Simulation summary

Formula; Symmetry; Case; Functional; Result
(100) BaZn2AlGe surface; I4mm, tetragonal; slab thickness = 13.3 Å; GGA-PBEsol; surface energy 0.9 J/m²
LaIrSiN; P4/nmm, tetragonal; Sb incorporated on the Si sublattice (Sb_Si), 1 out of 8; vdW-DF; density of states within about 0.4 eV of the Fermi level 0.312 states/eV per atom